Simulation summary

HSE06 hybrid DFT predicts that a Pd8CuGe2(001) slab (space group Immm) (11.5 Å thick layer) (remark: doubtful: it includes the strain energy of another functional's geometry) has a surface energy per unit area of 1.37 J/m2.
r2SCAN meta-GGA gives the (10-10) surface of Hf3Co2Au3 (space group P-62m) (6.0 Å film) a surface energy per unit area of 2.38 J/m2.
HSE06 hybrid DFT predicts that a Cd4ZnSTe4(11-20) slab (space group R3m) (4.4 Å thick layer) has a surface energy per unit area of 0.18 J/m2.
DFT-LDA gives the (010) surface of LaYNiCu (space group Amm2) (3.8 Å film) (remark: doubtful: it includes the strain energy of another functional's geometry) a surface energy per unit area of 1.24 J/m2.
r2SCAN meta-GGA predicts that the (110) surface of Fe2CoPtB2 (space group Fmm2) (3.7 Å film) has a surface energy per unit area of 1.98 J/m2.
r2SCAN+SOC gives a VMo2C2(11-20) slab (space group R-3m) (5.9 Å thick layer) (remark: doubtful: it includes the strain energy of another functional's geometry) a surface energy per unit area of 3.05 J/m2.
PET-OMat-S (machine-learned potential) gives the (110) surface of Ni3Cu (space group P4/mmm) (7.0 Å film) a surface energy per unit area of 2.25 J/m2.
r2SCAN+SOC gives a Ta8Nb(110) slab (space group I4/mmm) (13.9 Å thick layer) (remark: doubtful: it includes the strain energy of another functional's geometry) a surface energy per unit area of 2.62 J/m2.
DFT (PBEsol) predicts that an epsilon-Fe2N-type ditungsten carbide(11-20) slab (7.8 Å thick layer) has a surface energy per unit area of 3.68 J/m2.
DFT (PBEsol) predicts that a PbSnPo2(11-20) slab (space group R-3m) (6.9 Å thick layer) has a surface energy per unit area of 0.47 J/m2.
rMS-RPBEl predicts that the (110) surface of SrWGaO5 (space group C2/c) (10.3 Å film) (remark: doubtful: it includes the strain energy of another functional's geometry) has a surface energy per unit area of 0.63 J/m2.
DFT (PBEsol) gives a HfCu2(110) slab (space group I4/mmm) (4.6 Å thick layer) a surface energy per unit area of 1.67 J/m2.
BLYP predicts that a LaZn2GaGe(010) slab (space group Imm2) (8.6 Å thick layer) (remark: doubtful: it includes the strain energy of another functional's geometry) has a surface energy per unit area of 0.57 J/m2.
HSE06 hybrid DFT gives an Y2FeGa6(111) slab (space group Fm-3m) (9.9 Å thick layer) (remark: doubtful: it includes the strain energy of another functional's geometry) a surface energy per unit area of 1.00 J/m2.
HSE06 hybrid DFT gives a Cs2PbCl2Br2(001) slab (space group I4/mmm) (8.9 Å thick layer) a surface energy per unit area of 0.08 J/m2.
EAM (force field) predicts that the (10-10) surface of Ta2NiAl3 (space group P63/mmc) (13.2 Å film) has a surface energy per unit area of 1.42 J/m2.
DFT (PBEsol) gives the (101) surface of CuInSn (space group P42/mmc) (3.6 Å film) a surface energy per unit area of 0.66 J/m2.
HISS predicts that an In2AlSb3(100) slab (space group Cmc21) (8.9 Å thick layer) (remark: doubtful: it includes the strain energy of another functional's geometry) has a surface energy per unit area of 0.37 J/m2.
DFT (PBEsol) predicts that an ilmenite-type zinc metastannate(10-11) slab (space group R-3) (4.4 Å thick layer) has a surface energy per unit area of 1.61 J/m2.
HISS gives a V4Ni2P3(010) slab (space group Amm2) (15.7 Å thick layer) (remark: doubtful: it includes the strain energy of another functional's geometry) a surface energy per unit area of 2.12 J/m2.
DFT (PBEsol) predicts that a GaAlN2(100) slab (space group Pna21) (8.2 Å thick layer) has a surface energy per unit area of 2.02 J/m2.
r2SCAN meta-GGA gives the (100) surface of Au6AgIn2 (space group P42/mnm) (17.8 Å film) a surface energy per unit area of 0.95 J/m2.
r2SCAN meta-GGA gives a MgZr2N3(001) slab (space group Pnma) (9.5 Å thick layer) a surface energy per unit area of 2.57 J/m2.
HISS gives a ZrSb(010) slab (space group Cmcm) (10.4 Å thick layer) (remark: doubtful: it includes the strain energy of another functional's geometry) a surface energy per unit area of 1.01 J/m2.